Formula & Space group & Theory & Largest spin magnetic moment in an atom-centered sphere [μ_B] & Energy of the lowest competing magnetic order relative to the lowest altermagnetic order [meV per magnetic atom] \\
\hline
Fe2SnP & Pmmn & r²SCAN & 2.06 & -102 \\